Computed values

polar orthorhombic HfO2 (space group No. 29), potassium interstitial (K_i) by DD-RSH-CAM (remark: further charges may be stable) => trap level E_t − E_v (+/0) 5.50 eV, trap depth E_c − E_t (+/0) 1.69 eV